Simulation summary

orthorhombic Ru₆GeSi₅ (Pmmm, #47), neutral vacant Si site (Va_Si) (site 1 of 3), calculated in a cell of 24 atoms by TASK => mean density of states in a window of roughly ±0.4 eV centred on E_F 0.276 states/eV per atom
tetragonal CoLa₂MgC (P4/mmm, #123), Fe at the Co position (Fe_Co), 1-in-6 replacement by GGA-PBEsol => mean density of states in a window of roughly ±0.4 eV centred on E_F 0.675 states/eV per atom
tetragonal ZnCu₂Zr₂ (P4/mbm, #127), Li at the Zn position (Li_Zn), 1-in-6 replacement by GGA-PBEsol => mean density of states in a window of roughly ±0.4 eV centred on E_F 0.939 states/eV per atom
orthorhombic Nb₃Ti₃Si₄ (Amm2, #38), Hf at the Ti position (Hf_Ti) (6-fold site), 1-in-9 replacement by HSE => mean density of states in a window of roughly ±0.4 eV centred on E_F 0.258 states/eV per atom